DFT results

* antarcticite (CaCl2·6H2O): r2SCAN+rVV10 shifted to the HSE06 gap refractive index n (λ → ∞) 1.56, optical permittivity ε_opt 2.45, real refractive index (589 nm) 1.58, birefringence in the long-wavelength limit 0.052, birefringence Δn at 589 nm 0.053, Abbe no. 60 [lab value: refractive index = 1.55 (antarcticite, at 589 nm, in the basal plane)]
* trigonal CsRbPb2As2 in No. 156: r2SCAN shifted to the HSE06 gap + SOC refractive index n (λ → ∞) 3.39, optical permittivity ε_opt 11.5, real refractive index (589 nm) 3.50, birefringence in the long-wavelength limit 0.622, birefringence Δn at 589 nm 0.925, direct absorption onset at α = 1 μm⁻¹ 0.54 eV
* triclinic CaMoO3 in No. 2: r2SCAN+U shifted to the HSE06 gap refractive index n (λ → ∞) 2.55, optical permittivity ε_opt 6.52, birefringence in the long-wavelength limit 0.539, birefringence Δn at 589 nm 0.537, direct absorption onset at α = 1 μm⁻¹ 1.53 eV, calculated absorption threshold measured from the band-gap energy 0.14 eV
* monoclinic C6H12N2S4 in No. 12: r2SCAN+rVV10 shifted to the HSE06 gap refractive index n (λ → ∞) 1.89, optical permittivity ε_opt 3.57, real refractive index (589 nm) 1.96, birefringence in the long-wavelength limit 0.473, birefringence Δn at 589 nm 0.587, Abbe no. 14
* orthorhombic KCuPaSe3 in No. 63: r2SCAN+rVV10 shifted to the HSE06 gap refractive index n (λ → ∞) 2.38, optical permittivity ε_opt 5.69, real refractive index (589 nm) 2.59, birefringence in the long-wavelength limit 0.232, birefringence Δn at 589 nm 0.390, direct absorption onset at α = 1 μm⁻¹ 2.17 eV
* orthorhombic AlOCl in No. 29: r2SCAN+rVV10 shifted to the HSE06 gap refractive index n (λ → ∞) 1.63, optical permittivity ε_opt 2.64, real refractive index (589 nm) 1.64, birefringence in the long-wavelength limit 0.074, birefringence Δn at 589 nm 0.079, Abbe no. 55
* monoclinic C2H8Li2N8O8 in No. 15: r2SCAN+rVV10 shifted to the HSE06 gap refractive index n (λ → ∞) 1.87, optical permittivity ε_opt 3.51, real refractive index (589 nm) 2.03, birefringence in the long-wavelength limit 0.747, birefringence Δn at 589 nm 0.983, direct absorption onset at α = 1 μm⁻¹ 2.47 eV
* rhombohedral ZnIn4P4S in No. 160: r2SCAN+rVV10 shifted to the HSE06 gap refractive index n (λ → ∞) 2.88, optical permittivity ε_opt 8.31, real refractive index (589 nm) 3.21, birefringence in the long-wavelength limit 0.009, birefringence Δn at 589 nm 0.067, direct absorption onset at α = 1 μm⁻¹ 1.51 eV
* cubic Fr2ReBr6 in No. 225: r2SCAN+rVV10 shifted to the HSE06 gap refractive index n (λ → ∞) 1.97, optical permittivity ε_opt 3.87, real refractive index (589 nm) 2.05, Abbe no. 14, direct absorption onset at α = 1 μm⁻¹ 3.05 eV, calculated absorption threshold measured from the band-gap energy 0.29 eV
* CsCuScCl5 in C2/c: r2SCAN+rVV10 shifted to the HSE06 gap refractive index n (λ → ∞) 1.84, optical permittivity ε_opt 3.38, real refractive index (589 nm) 1.91, birefringence in the long-wavelength limit 0.088, birefringence Δn at 589 nm 0.121, Abbe no. 13
* Ca2AsBr in C2/c: r2SCAN+rVV10 shifted to the HSE06 gap refractive index n (λ → ∞) 2.39, optical permittivity ε_opt 5.70, real refractive index (589 nm) 2.67, birefringence in the long-wavelength limit 0.043, birefringence Δn at 589 nm 0.150, direct absorption onset at α = 1 μm⁻¹ 2.35 eV
* trigonal CsMgCoH6 in No. 149: r2SCAN shifted to the HSE06 gap refractive index n (λ → ∞) 1.77, optical permittivity ε_opt 3.15, real refractive index (589 nm) 1.81, birefringence in the long-wavelength limit 0.006, birefringence Δn at 589 nm 0.009, Abbe no. 29
* cubic Na6NiBr6Cl2 in No. 225: r2SCAN+U+rVV10 shifted to the HSE06 gap refractive index n (λ → ∞) 1.70, optical permittivity ε_opt 2.91, real refractive index (589 nm) 1.74, Abbe no. 31, direct absorption onset at α = 1 μm⁻¹ 4.05 eV, calculated absorption threshold measured from the band-gap energy 0.22 eV
* Ca6FeN5 in P63/mcm: r2SCAN shifted to the HSE06 gap refractive index n (λ → ∞) 2.40, optical permittivity ε_opt 5.74, real refractive index (589 nm) 2.17, birefringence in the long-wavelength limit 0.308, birefringence Δn at 589 nm 0.426, direct absorption onset at α = 1 μm⁻¹ 1.63 eV
* cubic CaCu3Ga2Ta2O12 in No. 201: r2SCAN shifted to the HSE06 gap refractive index n (λ → ∞) 2.09, optical permittivity ε_opt 4.38, real refractive index (589 nm) 2.14, Abbe no. 30, direct absorption onset at α = 1 μm⁻¹ 3.84 eV, calculated absorption threshold measured from the band-gap energy 0.01 eV
* triclinic TlBiMn2Cl8 in No. 2: r2SCAN+U+rVV10 shifted to the HSE06 gap refractive index n (λ → ∞) 1.96, optical permittivity ε_opt 3.84, real refractive index (589 nm) 2.02, birefringence in the long-wavelength limit 0.033, birefringence Δn at 589 nm 0.041, Abbe no. 20
* monoclinic LiHoW2O8 in No. 13: r2SCAN shifted to the HSE06 gap refractive index n (λ → ∞) 2.08, optical permittivity ε_opt 4.33, real refractive index (589 nm) 2.13, birefringence in the long-wavelength limit 0.098, birefringence Δn at 589 nm 0.106, Abbe no. 31
* Y2SnTe4 in C2/m: r2SCAN+rVV10 shifted to the HSE06 gap refractive index n (λ → ∞) 3.26, optical permittivity ε_opt 10.6, real refractive index (589 nm) 4.34, birefringence in the long-wavelength limit 0.191, birefringence Δn at 589 nm 0.764, direct absorption onset at α = 1 μm⁻¹ 1.47 eV
* NaSmP2S6 in P21/c: r2SCAN shifted to the HSE06 gap refractive index n (λ → ∞) 2.34, optical permittivity ε_opt 5.48, real refractive index (589 nm) 2.45, birefringence in the long-wavelength limit 0.095, birefringence Δn at 589 nm 0.109, Abbe no. 17
* orthorhombic FePd3O6 in No. 65: r2SCAN+U shifted to the HSE06 gap refractive index n (λ → ∞) 3.74, optical permittivity ε_opt 14.0, real refractive index (589 nm) 4.12, birefringence in the long-wavelength limit 0.254, birefringence Δn at 589 nm 0.973, direct absorption onset at α = 1 μm⁻¹ 0.69 eV
* monoclinic Na2MnGeO4 in No. 7: r2SCAN+U shifted to the HSE06 gap refractive index n (λ → ∞) 1.67, optical permittivity ε_opt 2.79, real refractive index (589 nm) 1.70, birefringence in the long-wavelength limit 0.012, birefringence Δn at 589 nm 0.014, Abbe no. 30
* orthorhombic Ce2AcUS8 in No. 47: r2SCAN shifted to the HSE06 gap refractive index n (λ → ∞) 3.12, optical permittivity ε_opt 9.72, real refractive index (589 nm) 4.20, birefringence in the long-wavelength limit 0.101, birefringence Δn at 589 nm 0.233, direct absorption onset at α = 1 μm⁻¹ 1.44 eV
* monoclinic C9H13NO4 in No. 9: r2SCAN+rVV10 shifted to the HSE06 gap refractive index n (λ → ∞) 1.72, optical permittivity ε_opt 2.95, real refractive index (589 nm) 1.76, birefringence in the long-wavelength limit 0.196, birefringence Δn at 589 nm 0.231, Abbe no. 22
* Cs2NbCl6 in I4/mmm: r2SCAN+rVV10 shifted to the HSE06 gap refractive index n (λ → ∞) 1.86, optical permittivity ε_opt 3.46, real refractive index (589 nm) 1.86, birefringence in the long-wavelength limit 0.053, birefringence Δn at 589 nm 0.183, direct absorption onset at α = 1 μm⁻¹ 1.64 eV